Simulation summary

ZrO₂:Sc (Pca2₁, 6.25% cation-site substitution, 1.56% of O sites vacant for charge balance), fully relaxed, one Zr₃₀Sc₂O₆₃ SQS, lowest unconstrained polarization switching pathway found for 32 f.u.
functional: r2SCAN+rVV10
remark: not checked against measurements; its saddle is one of uniform reversal
polarisation switching barrier: 27.9 meV per formula unit

orthorhombic Pca2_1 ZrO₂ with Gd and Ti on 6.25% and 3.12% of the cation sites and compensating V_O on 1.56% of the O sites, fully relaxed, one Zr₂₉Gd₂TiO₆₃ SQS, lowest unconstrained polarization switching pathway found for 32 f.u.
functional: LDA
remark: not checked against measurements
polarisation switching barrier: 11.1 meV per formula unit

wurtzite-structure Al₀.₇₅Sc₀.₂₅N with 16.7% of its cation sites occupied by Y, (0001) layer under equibiaxial strain of 0%, one Al₂₈Sc₁₂Y₈N₄₈ special quasi-random cell, domain-wall-free polarity inversion through the h-BN-like layered structure
functional: LDA
remark: not checked against measurements
polarisation switching barrier: 187.8 meV per formula unit
reaction energy of polarization switching, E_final − E_initial, without dopant rearrangement: -1.1 meV per formula unit

polar o-phase of Hf₀.₅Zr₀.₅O₂ (Pca2₁), (001) epitaxial film, biaxial strain of 0%, alloy modelled by one Hf₁₆Zr₁₆O₆₄ SQS, spatially uniform switching where the spacer layers turn polar and the polar layers turn into spacers
functional: PBEsol
remark: not checked against measurements
polarisation switching barrier: 61.7 meV per formula unit
half the switched polarization along c: 54.5 μC cm⁻²

wurtzite Al₀.₇₅Sc₀.₂₅N with oxygen substituted on 6.25% of anion sites and a compensating cation-vacancy concentration of 2.08% of cation sites, σ = 0, Al₃₅Sc₁₂N₄₅O₃ SQS (one configuration), homogeneous P reversal, wurtzite → h-BN-like → inverted wurtzite
functional: r2SCAN
remark: not checked against measurements
polarisation switching barrier: 134.2 meV per formula unit
reaction energy of polarization switching, E_final − E_initial, without dopant rearrangement: 10.7 meV per formula unit

wurtzite AlN co-doped with Ca (16.7% of cation sites) and V (8.33% of cation sites), fully relaxed, one Al₃₆Ca₈V₄N₄₈ SQS, lowest unconstrained polarization switching pathway found for 48 f.u.
functional: PBEsol
remark: not checked against measurements
polarisation switching barrier: 69.8 meV per formula unit

wurtzite GaN with La on 16.7% of the cation sites, (0001) film at +3% biaxial strain, one quasi-random Ga40La8N48 cell, lowest unconstrained path found for polarization reversal in 48 formula units
functional: LDA
remark: not checked against measurements
polarisation switching barrier: 60.1 meV per formula unit

wurtzite AlN co-doped with Zn (8.33% of cation sites) and Ta (4.17% of cation sites), fully relaxed, one Al₄₂Zn₄Ta₂N₄₈ SQS, lowest unconstrained polarization switching pathway found for 48 f.u.
functional: r2SCAN+rVV10
remark: not checked against measurements
polarisation switching barrier: 86.8 meV per formula unit